amorphous SiO2 with a surface OH density of 4.1 nm⁻², band of the bend of OH bonded to Si (the highest in wavenumber of 4 such; one mode per cell), 1.5 nm² supercell
functional: GGA-PBEsol
remark: not checked against measurements; one small patch, and a learned potential made the glass; rough, from few k-points
infrared intensity (per cell, summed over both in-plane directions): 200 km/mol

bare p(2x2) Si(100) slab with buckled Si–Si dimers, band of the symmetric C-H stretch of CH3 bonded to N (the lower in wavenumber of 2 such; 3 modes per cell) at the reacting site after the step Hf(NEtMe)4 → Hf(NEtMe)3* + NEtMe*, 1.2 nm² supercell
functional: rev-vdW-DF2
remark: not checked against measurements; the product may have lower forms
infrared intensity (per cell, field normal to the surface): 41 km/mol

pristine β-Si3N4(0001), band of the rock of CH3 bonded to N (the 2nd highest in wavenumber of 3 such; 6 modes per cell) at the reacting site after the step Hf(NEtMe)4 → Hf(NEtMe)3* + NEtMe*, 1.5 nm² supercell
functional: r2SCAN+rVV10
remark: not checked against measurements; the product may have lower forms
infrared intensity (per cell, field normal to the surface): 4.2 km/mol

Cl-terminated Ge(111) (one Cl per surface Ge atom), band of the Ge-Cl stretch of Cl bonded to Ge (mixed with the motion of the slab's own bonds; 9 modes per cell), 1.2 nm² supercell
functional: rev-vdW-DF2
remark: not checked against measurements
infrared intensity (per cell, field normal to the surface): 45 km/mol